Relaxed structures from a DFT study of these cases:
- an N vacancy with added 2 H near the interface of Al2O3 on GaN(0001)
- an N vacancy near the interface of Al2O3 on GaN(0001)

They can include metastable forms and reference structures, such as a clean host or a free molecule. Learned potentials proposed many of the starting structures, and made any amorphous part.

A periodic cell (Al52Ga75H6N74O79, charge -1), relaxed in r2SCAN:
286
Lattice="11.4785 0 0 -0.4415 11.47 0 -0.3313 -0.3754 23.6772" pbc="T T T"
N 0.793 10.119 0.032
N 8.725 2.466 0.104
N 2.505 4.043 0.088
N 4.76 6.311 0.149
N 6.539 0.172 0.238
N 0.315 1.735 0.206
N 10.864 4.855 0.168
N 6.971 8.565 0.165
N 3.904 9.384 0.196
N 1.68 7.087 0.267
N 10.08 7.906 0.304
N 9.158 10.915 0.285
Ga 5.127 1.46 0.649
Ga 7.25 3.716 0.593
Ga 2.149 2.229 0.7
Ga 4.347 4.511 0.725
Ga 2.538 10.638 0.745
Ga 10.437 3.064 0.793
Ga 1.178 5.276 0.812
Ga 3.502 7.576 0.812
Ga 0.353 8.39 0.844
Ga 5.677 9.82 0.835
Ga 10.967 11.371 0.796
Ga 8.301 0.748 0.858
Ga 9.372 6.144 0.89
Ga 6.791 6.713 0.911
Ga 8.694 9.109 0.898
H 6.488 5.084 1.058
N 5.198 1.461 2.65
N 2.128 2.22 2.674
N 10.521 2.99 2.743
N 7.453 3.713 2.699
N 4.333 4.506 2.704
N 2.555 10.641 2.713
N 10.97 11.395 2.744
N 8.305 0.701 2.787
N 1.246 5.279 2.755
N 3.448 7.578 2.76
N 0.373 8.357 2.784
N 8.741 9.113 2.828
N 5.662 9.875 2.776
N 9.664 6.048 2.862
N 6.544 6.84 2.866
Ga 3.45 0.957 3.336
Ga 5.678 3.239 3.316
Ga 2.576 3.997 3.348
Ga 6.519 0.207 3.364
Ga 0.371 1.718 3.359
Ga 8.753 2.49 3.393
Ga 10.967 4.768 3.411
Ga 7.869 5.506 3.381
Ga 4.779 6.292 3.363
Ga 1.687 7.062 3.395
Ga 10.082 7.832 3.425
Ga 6.976 8.608 3.45
Ga 3.883 9.369 3.371
Ga 0.812 10.134 3.406
Ga 9.197 10.901 3.405
N 6.533 0.196 5.321
N 3.442 0.948 5.303
N 0.367 1.702 5.324
N 5.662 3.235 5.293
N 2.56 3.994 5.319
N 7.866 5.52 5.348
N 4.766 6.299 5.331
N 3.881 9.368 5.33
N 8.764 2.472 5.355
N 10.968 4.751 5.373
N 1.678 7.054 5.351
N 10.08 7.832 5.378
N 6.986 8.616 5.392
N 0.801 10.12 5.355
N 9.203 10.895 5.359
Ga 5.203 1.463 5.945
Ga 4.334 4.507 5.926
Ga 6.545 6.806 5.948
Ga -0.07 -0.071 5.996
Ga 8.303 0.689 5.971
Ga 2.122 2.213 5.969
Ga 10.53 2.969 5.993
Ga 7.424 3.742 5.959
Ga 1.247 5.269 5.993
Ga 9.63 6.033 5.969
Ga 3.446 7.577 5.955
Ga 0.364 8.334 5.998
Ga 8.765 9.111 5.999
Ga 5.645 9.888 5.97
Ga 2.562 10.642 5.973
N 8.305 0.673 7.928
N 5.189 1.457 7.898
N 2.111 2.206 7.937
N 7.427 3.741 7.916
N 4.329 4.515 7.876
N 9.623 6.027 7.929
N 6.554 6.822 7.904
N 3.439 7.581 7.909
N 8.78 9.101 7.949
N 5.642 9.893 7.919
N 2.546 10.636 7.926
N -0.061 -0.089 7.956
N 10.534 2.954 7.957
N 1.235 5.266 7.97
N 0.364 8.319 7.954
Ga 8.751 2.456 8.546
Ga 5.647 3.238 8.508
Ga 2.587 3.983 8.542
Ga 4.782 6.306 8.486
Ga 6.988 8.623 8.518
Ga 3.875 9.37 8.541
Ga 6.523 0.211 8.561
Ga 3.437 0.937 8.579
Ga 0.365 1.673 8.631
Ga 10.919 4.754 8.581
Ga 7.856 5.534 8.556
Ga 1.693 7.061 8.58
Ga 10.081 7.793 8.59
Ga 0.804 10.09 8.614
Ga 9.208 10.889 8.588
N 5.64 3.255 10.437
N 4.791 6.323 10.413
N 6.498 0.255 10.511
N 3.411 0.926 10.536
N 8.751 2.455 10.487
N 2.613 3.976 10.506
N 7.824 5.537 10.524
N 10.081 7.756 10.546
N 6.997 8.672 10.454
N 3.865 9.379 10.482
N 9.227 10.893 10.535
N 0.357 1.636 10.628
N 10.886 4.746 10.559
N 1.709 7.031 10.567
N 0.812 10.021 10.578
Ga 7.402 3.722 11.049
Ga 1.236 5.216 11.002
Ga 10.488 2.929 11.141
Ga 4.388 4.561 11.068
Ga 6.52 6.873 11.069
Ga 3.501 7.591 11.084
Ga 8.783 9.113 11.09
Ga 5.641 9.929 11.066
Ga 8.29 0.674 11.183
Ga 5.155 1.521 11.169
Ga 2.135 2.213 11.196
Ga 2.548 10.613 11.201
Ga 9.545 6.022 11.273
Ga 0.35 8.239 11.253
Ga -0.499 11.272 11.299
H 8.319 0.622 12.717
O 1.114 5.021 12.833
O 6.586 7.388 12.836
O 4.787 1.927 12.948
O 7.319 3.358 12.871
O 4.786 4.78 12.913
O 3.892 7.517 12.886
O 9.077 8.963 12.92
O 5.336 10.012 12.881
O 1.846 2.444 13.033
O 10.408 2.993 13.081
O 9.038 6.132 13.132
O -0.244 10.697 13.092
O 2.558 10.825 13.081
O 0.23 7.845 13.161
Al 5.61 3.3 13.742
Al 8.145 7.673 13.66
Al 0.525 3.581 13.789
Al 5.299 8.398 13.807
Al 8.735 2.893 13.877
Al 4.044 6.074 13.908
Al 0.847 6.37 13.934
Al 4.16 10.914 13.946
Al 10.573 9.19 14.068
Al 1.14 11.12 14.298
Al 2.864 2.378 14.505
O 2.441 6.196 14.743
O 8.667 1.327 14.755
O -0.277 5.22 14.821
O 6.968 8.628 14.848
Al 9.349 5.734 14.909
O 5.553 0.471 15.017
O 4.128 3.581 14.978
O 4.253 9.431 14.973
O 5.085 6.867 15.062
O 9.652 7.628 15.091
O 3.071 0.717 15.193
O 0.435 0.775 15.161
O 6.657 2.965 15.221
O 8.97 4.02 15.162
O 0.716 9.61 15.226
O 9.447 10.241 15.211
O 1.384 3.129 15.348
Al 10.162 0.494 15.358
Al 7.039 1.171 15.603
O 7.526 5.942 15.653
Al 7.963 9.644 15.939
Al 6.504 7.324 16.126
Al 7.456 4.215 16.275
Al 4.517 0.837 16.505
Al 2.434 6.497 16.489
Al 0.638 1.97 16.624
Al -0.143 5.074 16.63
O 7.262 11.093 16.564
Al 4.326 3.95 16.708
Al 4.081 9.166 16.664
O 10.345 1.42 16.833
O 2.604 8.216 16.835
O 9.738 5.835 16.923
O 0.748 6.53 16.855
Al 0.979 9.073 16.883
Al 9.623 7.62 17.01
O 7.972 8.272 17.071
O 6.158 1.436 17.22
O 3.804 2.353 17.26
O 5.906 4.509 17.342
O 3.206 5.196 17.38
O 5.341 8.07 17.35
O 10.765 8.909 17.426
O -0.014 3.544 17.478
O 3.99 10.756 17.463
O 8.526 3.809 17.733
Al 9.585 2.454 18.008
Al 7.157 0.359 18.094
O 1.524 1.379 18.098
O 1.552 9.843 18.46
Al 9.076 5.359 18.633
O 8.507 1.195 18.747
Al 3.248 2.308 18.945
O 9.682 7.23 18.979
Al 5.073 7.686 19.068
Al 10.261 9.306 19.113
Al 1.529 -0.035 19.195
Al 5.832 4.641 19.167
O 2.101 3.689 19.308
O 8.669 10.12 19.335
O 5.916 10.779 19.266
O -0.638 11.021 19.291
Al 0.292 3.499 19.393
O 10.727 4.996 19.359
Al 2.908 5.32 19.365
O 4.615 6.023 19.354
O 1.664 6.652 19.438
O 3.747 8.824 19.416
Al 4.094 10.658 19.37
O 10.588 2.192 19.485
O 3.383 0.591 19.582
O 4.758 3.265 19.632
O 7.517 5.199 19.595
Al 9.862 0.506 19.679
Al 1.942 8.45 19.652
Al -0.209 6.678 19.809
O 6.525 8.049 19.932
Al 7.118 9.653 19.873
O 0.109 8.505 20.07
O 1.562 -0.291 21.12
O 6.751 2.169 21.267
O 0.521 3.679 21.31
O 3.04 5.143 21.279
O 3.963 10.637 21.328
O 9.303 0.62 21.403
O 9.049 3.82 21.431
O 5.766 4.802 21.418
Al 7.602 5.007 21.419
O 3.329 2.288 21.5
Al 5.205 2.937 21.518
O 10.757 6.314 21.535
O 2.037 8.653 21.47
O 7.255 9.707 21.638
Al 3.13 0.465 21.676
O 4.823 7.661 21.714
O 10.004 9.239 21.724
O 7.987 6.783 21.79
Al 0.461 9.585 21.769
Al 8.351 2.154 21.887
Al 2.215 3.669 21.884
Al 6.629 8.016 21.922
Al 10.596 4.538 21.979
Al 4.467 5.915 21.995
Al 3.661 9.016 22.023
Al 8.759 10.468 22.148
Al 9.6 7.493 22.172
H 6.25 -0.245 22.895
H -0.042 1.339 22.862
H 1.348 6.736 22.924
H 7.476 4.364 23.014
N 5.165 2.791 23.547
N 3.055 0.515 23.643

A periodic cell (Al52Ga75H6N74O79, charge +1), relaxed in r2SCAN:
286
Lattice="11.4785 0 0 -0.4415 11.47 0 -0.3313 -0.3754 23.6772" pbc="T T T"
N 0.795 10.114 0.032
N 8.705 2.532 0.12
N 2.538 3.995 0.065
N 11.037 4.768 0.118
N 6.539 0.168 0.227
N 0.312 1.696 0.19
N 4.65 6.282 0.18
N 6.961 8.49 0.17
N 3.901 9.375 0.187
N 1.652 7.078 0.252
N 10.076 7.888 0.293
N 9.138 10.899 0.284
H 6.95 5.299 0.619
Ga 5.125 1.454 0.675
Ga 2.143 2.196 0.698
Ga 2.538 10.64 0.745
Ga 10.476 3.033 0.786
Ga 7.232 3.632 0.784
Ga 4.292 4.462 0.761
Ga 1.273 5.24 0.807
Ga 9.757 6.054 0.82
Ga 3.42 7.605 0.829
Ga 0.354 8.403 0.845
Ga 5.663 9.828 0.833
Ga 10.957 11.347 0.8
Ga 8.294 0.746 0.854
Ga 6.352 6.811 0.911
Ga 8.681 9.083 0.903
N 5.179 1.448 2.662
N 2.107 2.208 2.668
N 10.497 2.982 2.728
N 7.391 3.72 2.721
N 4.305 4.496 2.72
N 1.232 5.272 2.746
N 9.616 6.026 2.746
N 2.536 10.63 2.707
N 10.948 11.382 2.739
N 8.284 0.703 2.775
N 6.502 6.816 2.812
N 3.424 7.575 2.764
N 0.35 8.343 2.775
N 8.715 9.098 2.817
N 5.645 9.864 2.763
Ga 3.424 0.941 3.349
Ga 6.503 0.196 3.375
Ga 0.352 1.703 3.365
Ga 8.736 2.481 3.4
Ga 5.617 3.215 3.368
Ga 2.542 3.977 3.373
Ga 10.948 4.754 3.4
Ga 7.839 5.511 3.37
Ga 4.725 6.276 3.405
Ga 1.662 7.054 3.409
Ga 10.057 7.819 3.407
Ga 6.953 8.601 3.447
Ga 3.863 9.368 3.384
Ga 0.793 10.124 3.412
Ga 9.177 10.894 3.406
N 6.515 0.186 5.319
N 3.421 0.939 5.303
N 0.345 1.696 5.317
N 8.74 2.471 5.341
N 5.637 3.226 5.31
N 2.536 3.985 5.324
N 10.94 4.753 5.344
N 7.848 5.521 5.313
N 4.747 6.291 5.338
N 1.659 7.046 5.349
N 10.058 7.812 5.346
N 3.864 9.361 5.328
N 0.78 10.11 5.349
N 9.181 10.886 5.347
N 6.964 8.598 5.372
Ga 4.306 4.499 5.948
Ga 11.387 -0.08 5.999
Ga 8.285 0.681 5.976
Ga 5.182 1.446 5.961
Ga 2.1 2.201 5.981
Ga 10.51 2.965 5.989
Ga 7.405 3.741 5.963
Ga 1.223 5.263 5.998
Ga 9.609 6.027 5.976
Ga 6.527 6.799 5.961
Ga 3.423 7.575 5.969
Ga 0.341 8.326 5.997
Ga 8.746 9.099 5.991
Ga 5.628 9.878 5.978
Ga 2.541 10.633 5.982
N -0.078 -0.096 7.949
N 8.29 0.668 7.921
N 5.174 1.448 7.9
N 2.095 2.198 7.935
N 10.519 2.953 7.942
N 7.412 3.74 7.906
N 4.312 4.51 7.881
N 9.606 6.021 7.919
N 6.54 6.814 7.899
N 3.424 7.576 7.909
N 0.345 8.313 7.944
N 8.765 9.092 7.933
N 5.629 9.885 7.916
N 2.53 10.628 7.925
N 1.216 5.26 7.962
Ga 8.737 2.452 8.543
Ga 5.633 3.231 8.511
Ga 2.569 3.976 8.545
Ga 4.766 6.301 8.494
Ga 6.976 8.617 8.522
Ga 3.861 9.366 8.549
Ga 6.511 0.204 8.567
Ga 3.421 0.929 8.585
Ga 0.347 1.667 8.629
Ga 10.904 4.749 8.582
Ga 7.841 5.529 8.562
Ga 1.675 7.057 8.581
Ga 10.065 7.789 8.59
Ga 0.788 10.084 8.616
Ga 9.193 10.882 8.587
N 5.63 3.249 10.435
N 4.781 6.32 10.413
N 6.488 0.251 10.512
N 3.399 0.92 10.535
N 8.743 2.452 10.476
N 2.603 3.971 10.5
N 7.815 5.532 10.519
N 10.071 7.753 10.539
N 6.989 8.665 10.45
N 3.855 9.375 10.484
N 9.216 10.888 10.53
N 0.345 1.631 10.618
N 10.879 4.743 10.553
N 1.699 7.029 10.559
N 0.801 10.019 10.577
Ga 7.394 3.718 11.042
Ga 1.229 5.214 10.995
Ga 10.48 2.926 11.134
Ga 4.377 4.556 11.065
Ga 6.511 6.867 11.069
Ga 3.49 7.587 11.087
Ga 8.774 9.11 11.091
Ga 5.635 9.922 11.063
Ga 8.282 0.673 11.181
Ga 5.14 1.517 11.17
Ga 2.121 2.208 11.188
Ga 0.341 8.237 11.248
Ga 2.538 10.609 11.206
Ga 9.538 6.019 11.266
Ga -0.51 11.27 11.3
H 8.325 0.633 12.715
O 1.134 5.021 12.826
O 6.583 7.38 12.834
O 4.765 1.93 12.948
O 7.319 3.352 12.86
O 4.788 4.779 12.906
O 3.886 7.51 12.888
O 9.076 8.965 12.919
O 5.342 9.998 12.877
O 1.83 2.434 13.024
O 10.409 2.994 13.069
O 9.041 6.136 13.122
O -0.245 10.704 13.095
O 2.561 10.832 13.088
O 0.236 7.852 13.153
Al 5.61 3.299 13.723
Al 8.143 7.671 13.651
Al 0.527 3.583 13.773
Al 5.3 8.386 13.8
Al 8.739 2.882 13.86
Al 4.043 6.067 13.907
Al 0.864 6.378 13.915
Al 4.17 10.896 13.935
Al 10.575 9.193 14.061
Al 1.141 11.125 14.298
Al 2.866 2.373 14.476
O 8.673 1.325 14.757
O -0.265 5.231 14.802
O 2.443 6.198 14.756
O 6.973 8.621 14.847
Al 9.367 5.734 14.886
O 5.548 0.461 15.009
O 4.115 3.584 14.961
O 4.254 9.419 14.968
O 8.982 4.018 15.141
O 5.088 6.855 15.065
O 9.671 7.628 15.085
O 3.062 0.735 15.215
O 0.441 0.775 15.177
O 6.658 2.956 15.199
O 0.729 9.616 15.228
O 9.456 10.24 15.218
O 1.382 3.139 15.342
Al 10.167 0.495 15.363
Al 7.037 1.165 15.584
O 7.548 5.946 15.642
Al 7.968 9.64 15.932
Al 6.513 7.319 16.114
Al 7.471 4.212 16.223
Al 4.512 0.839 16.491
Al 2.44 6.504 16.499
Al 0.648 1.975 16.622
Al -0.11 5.058 16.595
O 7.259 11.086 16.56
Al 4.304 3.955 16.672
Al 4.087 9.163 16.656
O 10.351 1.431 16.842
O 9.768 5.823 16.906
O 0.765 6.503 16.899
O 2.606 8.222 16.859
Al 0.993 9.101 16.884
Al 9.643 7.619 16.985
O 7.989 8.271 17.072
O 6.156 1.44 17.206
O 3.822 2.369 17.277
O 5.899 4.514 17.263
O 5.347 8.062 17.35
O 3.23 5.212 17.409
O 10.781 8.908 17.43
O 0.019 3.559 17.493
O 3.989 10.754 17.464
O 8.514 3.807 17.718
Al 9.554 2.44 18.009
Al 7.144 0.355 18.076
O 1.524 1.411 18.134
O 1.56 9.858 18.48
Al 9.107 5.361 18.577
O 8.491 1.18 18.758
Al 3.274 2.311 18.951
Al 5.855 4.634 19.034
O 9.696 7.2 18.968
Al 5.081 7.682 19.058
Al 10.276 9.319 19.101
Al 1.533 -0.02 19.208
O 5.913 10.781 19.262
O -0.634 11.035 19.305
Al 0.311 3.472 19.366
O 2.141 3.683 19.354
O 10.699 4.956 19.425
Al 2.939 5.32 19.37
O 4.673 6.005 19.399
O 3.752 8.806 19.44
O 8.684 10.118 19.389
Al 4.094 10.65 19.358
O 10.55 2.21 19.5
O 7.501 5.24 19.519
O 1.679 6.636 19.474
O 3.404 0.604 19.601
Al 9.857 0.512 19.691
O 4.829 3.314 19.673
Al 1.94 8.443 19.651
Al -0.202 6.663 19.798
Al 7.113 9.672 19.881
O 6.507 8.071 19.952
O 0.102 8.499 20.071
O 1.578 -0.275 21.132
O 6.726 2.094 21.322
O 0.538 3.636 21.296
O 3.102 5.113 21.296
Al 7.646 5.162 21.285
O 3.98 10.622 21.329
O 9.303 0.645 21.429
O 3.416 2.288 21.532
Al 5.244 2.957 21.538
O 10.769 6.315 21.545
O 2.029 8.653 21.473
O 8.931 3.904 21.553
Al 3.167 0.461 21.665
O 5.921 4.817 21.659
O 8.013 6.861 21.741
O 10.02 9.262 21.746
O 7.24 9.723 21.66
Al 2.242 3.64 21.849
O 4.827 7.638 21.755
Al 0.47 9.6 21.763
Al 8.325 2.155 21.901
Al 10.617 4.527 21.922
Al 6.621 8.037 21.899
Al 4.502 5.896 22.01
Al 3.657 9.004 22.006
Al 9.63 7.524 22.148
Al 8.757 10.477 22.142
H -0.038 1.303 22.846
H 6.234 -0.236 22.882
H 1.327 6.732 22.909
N 3.073 0.513 23.641
N 5.215 2.832 23.639
H 8.257 5.243 23.58

A periodic cell (Al52Ga75H6N74O79, charge +3), relaxed in r2SCAN:
286
Lattice="11.4785 0 0 -0.4415 11.47 0 -0.3313 -0.3754 23.6772" pbc="T T T"
N 0.791 10.102 0.035
N 8.743 2.492 0.112
N 2.532 4.011 0.086
N 10.918 4.809 0.1
N 6.545 0.21 0.216
N 0.329 1.708 0.187
N 4.752 6.289 0.172
N 1.679 7.075 0.243
N 6.973 8.561 0.162
N 3.907 9.393 0.182
N 10.038 7.848 0.311
N 9.155 10.894 0.287
H 7.9 5.615 0.506
Ga 5.143 1.496 0.67
Ga 2.147 2.203 0.725
Ga 10.491 3.025 0.79
Ga 7.33 3.546 0.836
Ga 4.286 4.501 0.791
Ga 1.228 5.255 0.798
Ga 3.452 7.616 0.831
Ga 5.655 9.877 0.833
Ga 2.538 10.646 0.758
Ga 10.97 11.353 0.805
Ga 8.315 0.722 0.865
Ga 9.724 6.07 0.914
Ga 6.416 6.912 0.912
Ga 0.359 8.391 0.854
Ga 8.691 9.109 0.922
N 5.189 1.48 2.646
N 2.112 2.223 2.679
N 10.505 2.996 2.726
N 7.4 3.75 2.722
N 4.304 4.517 2.728
N 1.222 5.284 2.733
N 2.543 10.645 2.71
N 10.955 11.395 2.739
N 8.291 0.719 2.779
N 9.617 6.038 2.799
N 6.52 6.816 2.79
N 3.435 7.587 2.756
N 0.353 8.353 2.774
N 8.723 9.113 2.826
N 5.651 9.883 2.759
Ga 6.507 0.215 3.383
Ga 3.432 0.958 3.356
Ga 0.359 1.711 3.378
Ga 8.754 2.489 3.42
Ga 5.613 3.236 3.381
Ga 2.538 3.995 3.381
Ga 10.96 4.756 3.43
Ga 7.844 5.53 3.411
Ga 4.732 6.294 3.411
Ga 1.669 7.065 3.411
Ga 10.067 7.848 3.438
Ga 3.868 9.384 3.391
Ga 0.8 10.139 3.42
Ga 9.188 10.91 3.422
Ga 6.96 8.623 3.455
N 6.517 0.206 5.319
N 3.43 0.958 5.304
N 0.349 1.713 5.322
N 8.744 2.489 5.347
N 5.643 3.245 5.311
N 2.54 4.005 5.324
N 7.849 5.537 5.33
N 4.755 6.311 5.334
N 1.664 7.061 5.345
N 3.868 9.378 5.327
N 10.947 4.767 5.357
N 10.065 7.831 5.361
N 6.966 8.614 5.37
N 0.787 10.127 5.351
N 9.186 10.904 5.354
Ga -0.085 -0.064 6.008
Ga 8.287 0.696 5.985
Ga 5.186 1.464 5.973
Ga 2.106 2.22 5.986
Ga 10.518 2.98 6.005
Ga 7.408 3.756 5.978
Ga 4.31 4.519 5.954
Ga 1.23 5.283 6.01
Ga 9.618 6.045 5.99
Ga 6.528 6.82 5.975
Ga 3.427 7.593 5.973
Ga 0.352 8.344 6.008
Ga 8.749 9.118 6.002
Ga 5.629 9.896 5.983
Ga 2.546 10.651 5.988
N 8.29 0.685 7.925
N 5.178 1.469 7.911
N 2.099 2.219 7.939
N 7.416 3.757 7.911
N 4.316 4.53 7.884
N 9.613 6.041 7.922
N 6.542 6.834 7.901
N 3.427 7.596 7.908
N 0.353 8.334 7.947
N 8.768 9.113 7.935
N 5.631 9.903 7.918
N 2.537 10.65 7.93
N -0.073 -0.075 7.952
N 10.523 2.972 7.951
N 1.223 5.28 7.967
Ga 8.741 2.468 8.545
Ga 5.638 3.255 8.515
Ga 4.769 6.324 8.496
Ga 6.981 8.636 8.523
Ga 6.513 0.218 8.573
Ga 3.421 0.951 8.588
Ga 0.352 1.687 8.632
Ga 2.574 3.997 8.551
Ga 10.91 4.772 8.589
Ga 7.848 5.551 8.558
Ga 1.68 7.077 8.587
Ga 10.071 7.81 8.592
Ga 3.864 9.382 8.554
Ga 0.792 10.106 8.619
Ga 9.198 10.901 8.589
N 5.638 3.272 10.446
N 4.784 6.343 10.411
N 6.995 8.68 10.447
N 6.483 0.26 10.527
N 8.745 2.467 10.474
N 2.608 3.992 10.509
N 7.822 5.553 10.505
N 10.076 7.778 10.536
N 3.856 9.39 10.49
N 9.219 10.912 10.529
N 3.396 0.954 10.552
N 0.347 1.657 10.626
N 10.885 4.77 10.557
N 1.701 7.05 10.562
N 0.805 10.05 10.577
Ga 7.413 3.746 11.026
Ga 1.231 5.239 11.004
Ga 5.145 1.538 11.127
Ga 10.478 2.955 11.124
Ga 4.383 4.588 11.066
Ga 6.519 6.88 11.061
Ga 3.49 7.6 11.098
Ga 8.778 9.131 11.082
Ga 5.639 9.92 11.067
Ga 8.286 0.689 11.182
Ga 2.102 2.242 11.184
Ga 0.345 8.267 11.24
Ga 2.541 10.627 11.199
Ga -0.069 -0.176 11.301
Ga 9.54 6.047 11.266
H 8.302 0.646 12.713
O 1.187 5.025 12.838
O 6.59 7.375 12.825
O 4.755 2.06 12.942
O 7.362 3.397 12.854
O 4.808 4.821 12.906
O 3.855 7.49 12.903
O 9.072 8.998 12.908
O 5.353 9.928 12.885
O 10.438 3.01 13.047
O 1.888 2.441 13.099
O 9.012 6.157 13.098
O 0.256 7.916 13.143
O -0.238 10.751 13.1
O 2.593 10.887 13.084
Al 8.148 7.694 13.641
Al 5.711 3.425 13.713
Al 0.556 3.577 13.767
Al 5.315 8.312 13.804
Al 8.786 2.895 13.852
Al 3.997 6.054 13.937
Al 0.873 6.422 13.884
Al 4.183 10.752 13.943
Al 10.57 9.226 14.038
Al 3.34 2.174 14.081
Al 1.135 11.207 14.307
O 8.67 1.327 14.723
O -0.33 5.452 14.735
O 2.414 6.196 14.81
O 5.524 0.445 14.928
O 4.12 3.567 14.934
Al 9.366 5.762 14.864
O 6.963 8.598 14.857
O 4.236 9.331 14.988
O 5.101 6.814 15.056
O 9.615 7.666 15.068
O 3.063 0.772 15.175
O 0.404 0.854 15.15
O 6.685 2.957 15.182
O 9.045 4.012 15.152
O 0.76 9.704 15.249
O 9.464 10.233 15.217
Al 10.137 0.485 15.346
Al 7.029 1.14 15.533
O 0.859 3.406 15.518
O 7.556 5.92 15.626
Al 7.981 9.606 15.932
Al 6.517 7.284 16.112
Al 7.517 4.196 16.222
Al 4.499 0.795 16.447
Al -0.087 4.791 16.428
O 7.249 11.066 16.523
Al 0.489 1.975 16.61
Al 4.321 3.908 16.645
Al 2.363 6.389 16.573
Al 4.03 9.067 16.669
O 10.271 1.325 16.883
O 9.784 5.78 16.893
Al 9.65 7.565 16.944
O 2.517 8.138 16.894
Al 1.001 9.171 16.89
O 6.126 1.399 17.145
O 0.781 6.12 17.112
O 7.996 8.242 17.087
O 3.811 2.331 17.248
O 5.91 4.498 17.215
O 5.322 8 17.36
O 10.82 8.824 17.415
O 3.935 10.706 17.417
O 3.308 5.162 17.463
O -0.233 3.456 17.666
O 8.48 3.776 17.752
Al 7.136 0.345 18.037
O 1.444 1.335 18.067
Al 9.581 2.434 18.051
Al 9.138 5.34 18.535
O 1.572 9.849 18.5
Al 2.941 2.162 18.72
O 8.454 1.168 18.78
Al 5.878 4.65 18.956
O 9.715 7.175 18.981
Al 5.084 7.666 19.076
Al 10.241 9.231 19.079
Al 1.466 -0.08 19.228
O 5.87 10.775 19.22
O 2.081 3.614 19.345
Al 4.041 10.643 19.305
O -0.674 10.964 19.285
Al 2.951 5.249 19.364
O 3.748 8.791 19.435
O 8.659 10.075 19.381
Al 0.223 3.445 19.455
O 7.487 5.282 19.489
O 4.702 5.992 19.498
O 1.712 6.591 19.547
O 3.316 0.598 19.562
O 10.521 2.13 19.615
O 10.602 4.909 19.617
Al 9.814 0.445 19.683
O 4.935 3.38 19.707
Al 1.942 8.406 19.654
Al -0.178 6.635 19.792
Al 7.075 9.686 19.873
O 6.511 8.065 19.976
O 0.106 8.477 20.07
O 1.526 -0.284 21.145
Al 7.722 5.219 21.203
Al 5.163 2.706 21.324
O 3.125 5.049 21.306
O 3.946 10.649 21.3
O 9.283 0.609 21.436
O 6.714 2.002 21.364
O 0.539 3.618 21.357
O 2.029 8.657 21.477
O 3.412 2.233 21.561
O 8.871 3.927 21.615
O 10.816 6.354 21.583
Al 3.11 0.427 21.676
O 7.219 9.745 21.655
O 6.03 4.922 21.842
O 8.033 6.855 21.794
O 4.823 7.674 21.764
O 10.015 9.248 21.76
Al 0.454 9.572 21.757
Al 8.332 2.118 21.89
Al 2.247 3.608 21.879
Al 10.597 4.561 21.86
Al 6.627 8.063 21.9
Al 4.455 5.958 21.971
Al 3.649 9.037 22
Al 8.749 10.461 22.147
Al 9.654 7.529 22.161
H 5.961 4.333 22.656
H -0.021 1.313 22.843
H 6.258 -0.202 22.872
H 1.332 6.742 22.9
N 5.301 2.971 23.632
N 3.086 0.532 23.652
